Formula	Symmetry	Case	Functional	Remark	Result
Hf2SnSb3	P-4m2	neutral C interstitial, 24-atom cell, from the pure elements	BLYP	doubtful: it includes the strain energy of another functional's geometry	formation energy 1.6 eV
orthorhombic BaO₂Zn	Cmcm	neutral missing zinc atom (VZn), 32-atom cell	r2SCAN	-	mean outward shift of the defect site's first shell of neighbours 0.244 Å; largest shift of a host atom 0.399 Å
Cu3Au-type Ni₃Sn	-	hafnium-on-tin substitution (HfSn), 1 in 8	AM05	doubtful: it includes the strain energy of another functional's geometry	substitution energy -1.1 eV
Sr2Pt2Sb3As	Amm2	-	r2SCAN	-	mean distance from Sb to its 3 nearest neighbours 2.707 Å
TiTe2	P63mc	S substituting for Te (site 1 of 2), 1 in 16	LDA	-	substitution energy -1.1 eV
tetragonal CuP₂Zr(100) surface	P4/nmm	3.6 Å film	HSE06	-	work function 4.4 eV
orthorhombic CrS₃Sb(001) surface	Pnma	6.3 Å film	LDA	-	electron affinity 4.1 eV
rhombohedral AlAsGa₆P₆	R3m	neutral missing gallium atom (VGa) (site 4 of 6), 42-atom cell	r2SCAN	-	mean outward shift of the defect site's first shell of neighbours -0.251 Å; largest shift of a host atom 0.296 Å
orthorhombic O₂SrZn	Pna2₁	-	MACE-MPA-0 (machine-learned potential)	-	lowest optical phonon at the zone centre (negative if imaginary) 57.70 cm⁻¹
orthorhombic AlAs₂Na₃	Ibam	phosphorus-on-arsenic substitution (PAs), 1 in 16	r2SCAN	-	lattice constant a 6.923 Å; lattice constant b 13.53 Å; lattice constant c 6.159 Å; mean distance from the doped site to its 2 nearest neighbours 2.407 Å; change in volume per atom -0.466 %
tetragonal AlBiNi₂Ti₂(110) surface	I4̄2d	4.1 Å film	SOGGA	-	work function 4.0 eV
Cl₂Se₂Zr	-	fluorine-on-chlorine substitution (FCl) in a sheet, 25% F	TPSS	doubtful	electron affinity 4.3 eV
orthorhombic Ir₃Mg₂Zr(010) surface	Cmmm	6.7 Å film	PBEsol	doubtful	density of states within about 0.2 eV of the Fermi level 0.745 states/eV per atom
trigonal Al₂NiTi	P3m1	neutral interstitial oxygen (Oᵢ), 36-atom cell	r2SCAN-L	-	density of states within about 0.4 eV of the Fermi level 0.654 states/eV per atom
rhombohedral Ba₂LaNbO₆	R3̄	molybdenum-on-niobium substitution (MoNb), 1 in 4	r2SCAN	-	lattice constant a 6.153 Å; lattice constant c 14.74 Å; mean distance from the doped site to its 6 nearest neighbours 1.984 Å; change in volume per atom -0.384 %
tetragonal Co₅FePt₆	P4/mmm	manganese-on-cobalt substitution (MnCo) (site 2 of 3), 20% Mn	PBEsol	-	density of states within about 0.4 eV of the Fermi level 1.119 states/eV per atom; spin polarisation near the Fermi level -42.91 %; net spin moment of the cell 16.02 μB; largest spin moment on one atom 3.565 μB